First-principles data

formula, space group, case, functional, remark, result
ordered Cd0.75Hg0.25Se, "Pm, No. 6", "gold on the cadmium site (AuCd) (site 1 of 3), substitution level 1/12", DFT-LDA, -, calculated gap between filled and empty levels 0.000 eV
potassium lead hafnium selenide K2PbHfSe4, "P2/m, No. 10", "tantalum on the hafnium site (TaHf), substitution level 1/4", DFT (PBEsol), -, net spin moment of the cell 1 μB; largest spin moment on one atom 0.472 μB
PdAuIn2, P4/mmm, "Mn substituting for Pd, 1 in 8", HSE06 hybrid DFT, doubtful, substitution energy 1.87 eV
nickel silver selenide NiAgSe3, "C2/m, No. 12", "(0 1 0)-oriented surface, film thickness 17.3 Å", r2SCAN meta-GGA, -, work function 5.20 eV